Task: estimate the r2SCAN meta-GGA result for NiSi0.5Ge0.5(10-1) contact on Si0.5Ge0.5(111) with Te at the Ge or Si site of the interface (0.94×10¹⁴ cm⁻²) (remark: an idealized interface; this method failed its lab check).
Answer: interfacial segregation energy relative to bulk Si0.5Ge0.5 -2.32 eV, interfacial segregation energy relative to bulk NiSi0.5Ge0.5 -1.46 eV and ΔΦ_Bn (doped − undoped) -0.04 eV

Q: What does r2SCAN meta-GGA give for H as an interstitial at the interface of CoSi2(001) on Si(001), sevenfold (0.84×10¹⁴ per cm²) (remark: the contact is strongly strained; an idealized interface; this method failed its lab check)?
A: The interfacial segregation energy (Si bulk reference) is -1.88 eV and the interfacial segregation energy relative to bulk CoSi2 is -0.93 eV.

Q: What does r2SCAN meta-GGA give for In in place of Si at the interface of NiSi2(111) on Si(111), type B (1.95×10¹⁴ per cm²) (remark: an idealized interface; this method failed its lab check)?
A: The interfacial segregation energy (Si bulk reference) is -0.81 eV, the interfacial segregation energy relative to bulk NiSi2 is -0.10 eV, the partition energy ΔE_part (NiSi2 − Si) is -0.70 eV and the ΔΦ_Bn (doped − undoped) is 0.03 eV.

Q: What does r2SCAN meta-GGA give for O in place of As or P at the interface of In0.5Ga0.5As on InP(001) (1.43×10¹⁴ per cm²)?
A: The interfacial segregation energy relative to bulk InP is -0.03 eV, the interfacial segregation energy relative to bulk In0.5Ga0.5As is -0.25 eV and the solute energy within In0.5Ga0.5As referenced to that within InP is 0.23 eV.